We ran HSE06 + spin-orbit coupling on Al0.5625Ga0.4375As0.375Sb0.625/AlAs0.6875Sb0.3125 on InP(001) and found that its barrier height for electrons going from Al$_{0.5625}$Ga$_{0.4375}$As$_{0.375}$Sb$_{0.625}$ to AlAs$_{0.6875}$Sb$_{0.3125}$ is -0.282 eV, its barrier height for holes going from Al$_{0.5625}$Ga$_{0.4375}$As$_{0.375}$Sb$_{0.625}$ to AlAs$_{0.6875}$Sb$_{0.3125}$ is 0.436 eV, its theoretical energy gap of Al$_{0.5625}$Ga$_{0.4375}$As$_{0.375}$Sb$_{0.625}$ is 1.369 eV and its theoretical energy gap of AlAs$_{0.6875}$Sb$_{0.3125}$ is 1.523 eV.
We ran r2SCAN+rVV10 on monoclinic As$_2$Te$_3$(100) on rhombohedral Ba$_3$Nb$_2$O$_8$(0001) and found that its ideal work of separation is 0.29 J/m^2, its shortest nearest-neighbour distance across the interface is 2.58 angstrom and its interfacial dipole is 1.15 eV.
We ran r2SCAN+rVV10 on orthorhombic SrSn(111) on orthorhombic LaRh(010) and found that its ideal work of separation is 1.14 J/m^2, its shortest nearest-neighbour distance across the interface is 2.77 angstrom and its contact potential difference (CPD) is 0.60 eV.
We ran r2SCAN+rVV10 on orthorhombic NiGe(001) on hexagonal Hf(0001) and found that its ideal work of separation is 4.10 J/m^2, its shortest nearest-neighbour distance across the interface is 2.60 angstrom and its contact potential difference (CPD) is 0.03 eV.